{"formula": "diamond cubic Si", "sg": "Fd-3m", "case": "S on Si's site next to interstitial C, charge +1, spin 1/2, about Cs symmetry, nucleus: S with 1 C at 1.74 Å and 2 Si at 2.26 Å, part of the defect, 1.74 Å from the atom with the most spin", "xc": "DD-PBE0 on HSE06 geometries", "remark": "the isotropic part lacks core polarization", "isotropic ³³S hyperfine coupling a [MHz]": -4.01, "axial ³³S hyperfine coupling b (A∥ = a + 2b) [MHz]": -0.50}
{"formula": "monoclinic HfO2", "sg": "P21/c", "case": "S on O's site, charge +3, spin 1/2, on the O site with 3 Hf at a mean 2.08 Å, about C1 symmetry, nucleus: S with 2 O at 1.70 to 1.98 Å and 3 Hf at 2.49 to 2.84 Å, part of the defect and with the most spin", "xc": "HSE06 hybrid DFT", "remark": "this charge is never the stable one; the isotropic part lacks core polarization", "isotropic ³³S hyperfine coupling a [MHz]": 225, "axial ³³S hyperfine coupling b (A∥ = a + 2b) [MHz]": 52.1}